## tetragonal AgCsMgTe2 (I-4m2, #119)
DFT-PBEsol results
volume per atom: 32.2 Å³/atom